Simulation summary

thermally driven ALD of rhodium on Rh(111) in [RhCp(η4-butadiene)]–O2–CH3OH ABC cycles, doses: 10 Pa for 2 s then 100 Pa for 10 s then 100 Pa for 10 s, with 5 s purges | a mean-field microkinetic model on rev-vdW-DF2 (worse than guessing on published processes) (remark: this model missed its lab check; the precursor already loosens a ligand as it lands; the model has no sink for the precursor's carbon, so any that stays limits growth; self-limited growth) | net per-cycle Rh growth at 200 °C: 2.3 atoms/nm² | net per-cycle Rh growth at 300 °C: 1.9 atoms/nm² | net per-cycle Rh growth at 400 °C: 1.8 atoms/nm²